(001)-oriented Y3Ge2Si2 surface (C2/m), slab thickness = 20.0 Å; DFT-LDA; electronic DOS in a window of about ±0.2 eV centered on the Fermi energy 0.479 states/eV per atom
(010)-oriented VNbO4 surface (Cmm2), slab thickness = 10.0 Å; r2SCAN meta-GGA; electronic DOS in a window of about ±0.2 eV centered on the Fermi energy 0.325 states/eV per atom; spin polarisation of the electronic states near the Fermi level 96.16 %; maximum atom-resolved spin moment 1.526 Bohr magnetons
La3B2N4 (Immm); N12; electronic DOS in a window of about ±0.2 eV centered on the Fermi energy 0.157 states/eV per atom
(100)-oriented Nb3B4 surface (Immm), slab thickness = 4.7 Å; DFT (PBEsol); electronic DOS in a window of about ±0.2 eV centered on the Fermi energy 0.455 states/eV per atom
(010)-oriented VMo4 surface (C2/m), slab thickness = 8.7 Å; HSEsol+SOC; electronic DOS in a window of about ±0.2 eV centered on the Fermi energy 0.592 states/eV per atom
HfGe (Cmcm), (001) surface, 9.6 Å film; HSE06 hybrid DFT; electronic DOS in a window of about ±0.2 eV centered on the Fermi energy 0.195 states/eV per atom
WMoPd4 (P4/mmm), (110) surface, 7.7 Å film; r2SCAN meta-GGA; electronic DOS in a window of about ±0.2 eV centered on the Fermi energy 0.772 states/eV per atom
(110)-oriented Fe3GaAl2 surface (P4/mmm), slab thickness = 8.1 Å; HISS; electronic DOS in a window of about ±0.2 eV centered on the Fermi energy 0.182 states/eV per atom; spin polarisation of the electronic states near the Fermi level 8.05 %; maximum atom-resolved spin moment 2.957 Bohr magnetons
(101)-oriented Nb4Ir5Zn surface (P4/mmm), slab thickness = 8.5 Å; r²SCAN+SOC; electronic DOS in a window of about ±0.2 eV centered on the Fermi energy 0.874 states/eV per atom
TiVCrMn (P4mm); HSE06 hybrid DFT (remark: doubtful: a missing or small moment may come from starting with too little spin, or none); electronic DOS in a window of about ±0.2 eV centered on the Fermi energy 0.742 states/eV per atom
(010)-oriented NbW2 surface (Cmmm), slab thickness = 13.5 Å; DFT (PBEsol); electronic DOS in a window of about ±0.2 eV centered on the Fermi energy 0.671 states/eV per atom
(110)-oriented Ti2MnIn surface (P4/mmm), slab thickness = 6.4 Å; DFT (PBEsol); electronic DOS in a window of about ±0.2 eV centered on the Fermi energy 0.829 states/eV per atom
BaPdP (P-6m2); HSE06 hybrid DFT; electronic DOS in a window of about ±0.2 eV centered on the Fermi energy 0.291 states/eV per atom; Fermi velocity averaged over the Fermi surface 8.126 10⁵ m/s
YTe2, slab cut parallel to the (100) plane, ~11 Å thick, outermost Te replaced by Se; DFT-LDA (remark: doubtful); electronic DOS in a window of about ±0.2 eV centered on the Fermi energy 0.389 states/eV per atom
(001)-oriented MgRh4Ge6 surface (I-42m), slab thickness = 9.0 Å; r2SCAN meta-GGA; electronic DOS in a window of about ±0.2 eV centered on the Fermi energy 0.413 states/eV per atom
(11-20)-oriented BaSrCuGe surface (R3m), slab thickness = 8.6 Å; EV93; electronic DOS in a window of about ±0.2 eV centered on the Fermi energy 0.677 states/eV per atom
Zr2NbIn, slab cut parallel to the (110) plane, ~12 Å thick, outermost In replaced by Al; HSE06 hybrid DFT; electronic DOS in a window of about ±0.2 eV centered on the Fermi energy 0.863 states/eV per atom
(110)-oriented Ba3Mg2Zn surface (P4/mmm), slab thickness = 11.6 Å; DFT-LDA (remark: doubtful); electronic DOS in a window of about ±0.2 eV centered on the Fermi energy 0.945 states/eV per atom
(10-11)-oriented Ta6Al7 surface (R-3m), slab thickness = 8.7 Å; r2SCAN meta-GGA; electronic DOS in a window of about ±0.2 eV centered on the Fermi energy 0.577 states/eV per atom
(100)-oriented SrHfIr2Al surface (I-4m2), slab thickness = 17.0 Å; HSE06 hybrid DFT (remark: doubtful); electronic DOS in a window of about ±0.2 eV centered on the Fermi energy 0.388 states/eV per atom
(100)-oriented LaPd2Ga2 surface (P4/nmm), slab thickness = 8.8 Å; DFT (PBEsol); electronic DOS in a window of about ±0.2 eV centered on the Fermi energy 0.696 states/eV per atom
(10-10)-oriented La4AgZn2Al surface (R-3m), slab thickness = 6.1 Å; HSE06 hybrid DFT; electronic DOS in a window of about ±0.2 eV centered on the Fermi energy 0.686 states/eV per atom
(10-10)-oriented La2Ir surface (P-3m1), slab thickness = 3.6 Å; r²SCAN+SOC; electronic DOS in a window of about ±0.2 eV centered on the Fermi energy 1.574 states/eV per atom
Ti4InSbN2 (P-6m2), (11-20) surface, 6.3 Å film; DFT (PBEsol); electronic DOS in a window of about ±0.2 eV centered on the Fermi energy 0.649 states/eV per atom